Task: estimate the HSE06 result for Ba8Cu3Au3Zn2 (Fmm2) (Fmm2 order with 25% unlike pairs) (remark: doubtful: it includes the strain energy of another functional's geometry).
Answer: total energy with respect to the Fmm2 configuration with 100% unlike-atom pairs -1.262 meV atom⁻¹